Simulation summary

Crystal	Space group	Case	Functional	Magnetic moment [μB/atom]	measured
Fe4Ni	I4/m	-	DFT (PBEsol)	2.16	Fe0.8Ni0.2 (alloy): saturation moment per atom = 2.22 μB
CuSnO2	I4mm	(100)-oriented surface, 7.7 Å film	DFT (PBE)	0.08	-